Simulation summary

* ZrSi₂ in Cmcm, #63, free-standing wire, 0.42 nm across and running along [100],, 3 atoms per repeat, as ZrSi2: RPBE on rescaled r2SCAN geometries (remark: not checked against measurements) E − E_bulk per atom at 0 K 1.954 eV per atom, effective surface energy γ_eff at 0 K (excess energy per nominal area) 1.92 J m⁻²
* HfN in Fm3̄m, #225, freestanding 0.45-nm-thick (100)-oriented thin film, 2 atomic layers: r²SCAN (remark: not checked against measurements) E − E_bulk per atom at 0 K 0.538 eV per atom, effective surface energy γ_eff at 0 K (excess energy per nominal area) 1.70 J m⁻²
* Re in P6₃/mmc, #194, freestanding 0.45-nm-thick (0001)-oriented thin film, 2 atomic layers: PBEsol on rescaled r2SCAN geometries (remark: not checked against measurements) E − E_bulk per atom at 0 K 1.195 eV per atom, effective surface energy γ_eff at 0 K (excess energy per nominal area) 2.92 J m⁻²
* TaC in Fm3̄m, #225, freestanding 2.9-nm-thick (100)-oriented thin film, 13 atomic layers: PBEsol on rescaled r2SCAN geometries (remark: not checked against measurements) E − E_bulk per atom at 0 K 0.086 eV per atom, effective surface energy γ_eff at 0 K (excess energy per nominal area) 1.81 J m⁻²